Calculated properties

Calculations on an O atom (of a hydroxyl; neighbours Ga at 1.96 Å (which has 5 O), Ga at 2.02 Å (5 O), Ga at 2.30 Å (5 O); H at 0.974 Å; 0.97 Å from the defect) at interstitial H (charge -1; as a hydroxyl; nearest metals Ga at 2.5 Å, Ga at 2.6 Å, Ga at 2.6 Å, Ga at 2.7 Å and Ga at 2.8 Å) in amorphous Ga-Zn-O with Ga:Zn = 5:1 with r²SCAN (remark: not checked against measurements; a learned potential made the glass; metals trap two of the electrons, and in HSE06 such forms are almost never as stable as charge +1; without the cell's charged background, about 0.2 eV higher per unit of positive charge; with the core hole its sign may differ) yield a ΔEB(O 1s, initial state) with respect to the pristine-film O average of 1.12 eV and a change in the atom's initial-state O 1s binding energy on introducing the defect of 1.25 eV. With r²SCAN, we obtain for an O atom (bonded to 2 Ga and 1 Zn; 2.76 Å from the defect) at an O vacancy holding one H (charge -1; as H on metal; the missing O was bonded to 1 In and 2 Ga; nearest metals Ga at 1.4 Å, In at 1.9 Å, Ga at 2.1 Å, In at 3.4 Å and Ga at 3.5 Å) in amorphous In-Ga-Zn-O (In:Ga:Zn = 1:4:1) (remark: not checked against measurements; a learned potential made the glass; metals trap two of the electrons, and in HSE06 such forms are almost never as stable as charge +1; without the cell's charged background, about 0.2 eV higher per unit of positive charge; with the core hole its sign may differ) a ΔEB(O 1s, initial state) with respect to the pristine-film O average of -0.05 eV and a change in the atom's initial-state O 1s binding energy on introducing the defect of -0.25 eV.